First-principles data

* Ti on Hf's site in a stack of monoclinic HfO2(001) between TiN(111) electrodes, site 2.8 Å from the electrode's outer plane (interface 1), 6 O neighbours, 6.3×10¹³ /cm²: LAK (remark: one site in one model; not checked against measurements) formation energy at the electrode's Fermi level (against hcp Ti and hcp Hf) 0.55 eV